Simulation summary

According to r2SCAN meta-GGA, CaScAu2Ga2 in P-3m1 has a Ga 4p PDOS per atom integrated over occupied states of 2.8 and a gallium 4p band centre (filled states only, Fermi level at zero) of -2.59 eV. At the r2SCAN meta-GGA level, LaGa3B4O12 in R32, No. 155 shows a La 5d PDOS per atom integrated over occupied states of 1.1, an occupied La 5d band centre relative to the VBM of -3.09 eV, a La 4f PDOS per atom integrated over occupied states of 0.2, an occupied La 4f band centre relative to the VBM of -2.12 eV, a Ga 4s PDOS per atom integrated over occupied states of 0.5 and an occupied Ga 4s band centre relative to the VBM of -6.71 eV. At the r2SCAN+rVV10 level, TcTlKBr6 in P-31c, No. 163 shows a K 3p PDOS per atom integrated over occupied states of 6.0, an occupied K 3p band centre relative to the VBM of -12.38 eV, a Tl 6s PDOS per atom integrated over occupied states of 1.9, an occupied Tl 6s band centre relative to the VBM of -3.69 eV, a Tl 6p PDOS per atom integrated over occupied states of 0.8 and a Tc 4d PDOS per atom integrated over occupied states of 5.3. According to r2SCAN meta-GGA, Pt8La2B in Amm2, No. 38 has a La 5d PDOS per atom integrated over occupied states of 2.0, a lanthanum 5d band centre (filled states only, Fermi level at zero) of -3.48 eV, a La 4f PDOS per atom integrated over occupied states of 0.2, a lanthanum 4f band centre (filled states only, Fermi level at zero) of -2.40 eV, a Pt 5d PDOS per atom integrated over occupied states of 8.9 and a platinum 5d band centre (filled states only, Fermi level at zero) of -3.35 eV. At the r2SCAN meta-GGA level, AuRu4Sc5 in P4/mmm, No. 123 shows a Sc 3d PDOS per atom integrated over occupied states of 1.8, a scandium 3d band centre (filled states only, Fermi level at zero) of -1.89 eV, a Ru 4d PDOS per atom integrated over occupied states of 7.6, a ruthenium 4d band centre (filled states only, Fermi level at zero) of -1.76 eV, an Au 5d PDOS per atom integrated over occupied states of 9.6 and a gold 5d band centre (filled states only, Fermi level at zero) of -5.30 eV. At the r2SCAN meta-GGA level, K2Mo2O11Se2 in Pnma, No. 62 shows an O 2p PDOS per atom integrated over occupied states of 4.8 and an occupied O 2p band centre relative to the VBM of -2.36 eV. At the r2SCAN+rVV10 level, Ta3SeI4Br3 in P3m1 shows a Br 4p PDOS per atom integrated over occupied states of 5.2 and an occupied Br 4p band centre relative to the VBM of -4.40 eV. At the r2SCAN meta-GGA level, W4NbSc in F-43m, No. 216 shows a Sc 3d PDOS per atom integrated over occupied states of 1.8, a scandium 3d band centre (filled states only, Fermi level at zero) of -1.67 eV, a Nb 4d PDOS per atom integrated over occupied states of 4.2, a niobium 4d band centre (filled states only, Fermi level at zero) of -1.76 eV, a W 5d PDOS per atom integrated over occupied states of 5.0 and a tungsten 5d band centre (filled states only, Fermi level at zero) of -2.47 eV. According to r2SCAN meta-GGA, SnCdGeAsP in P1, No. 1 has a Ge 4s PDOS per atom integrated over occupied states of 1.6, a germanium 4s band centre (filled states only, Fermi level at zero) of -8.73 eV, a Ge 4p PDOS per atom integrated over occupied states of 2.6, a germanium 4p band centre (filled states only, Fermi level at zero) of -4.10 eV, an As 4s PDOS per atom integrated over occupied states of 1.6 and an arsenic 4s band centre (filled states only, Fermi level at zero) of -11.27 eV. According to r2SCAN meta-GGA, CuCeBaS4 in P21/m, No. 11 has a Ba 5p PDOS per atom integrated over occupied states of 6.0, a barium 5p band centre (filled states only, Fermi level at zero) of -12.86 eV, a Ce 5d PDOS per atom integrated over occupied states of 2.1, a Ce 4f PDOS per atom integrated over occupied states of 1.1, a cerium 4f band centre (filled states only, Fermi level at zero) of -1.32 eV and a Cu 3d PDOS per atom integrated over occupied states of 9.6. At the r2SCAN+rVV10 level, C4H15N9O12 in P-1, No. 2 shows a N 2p PDOS per atom integrated over occupied states of 2.8 and an occupied N 2p band centre relative to the VBM of -7.26 eV. According to r2SCAN meta-GGA, V2Ru2Ge in R-3m has a Ge 4p PDOS per atom integrated over occupied states of 3.0 and a germanium 4p band centre (filled states only, Fermi level at zero) of -4.87 eV.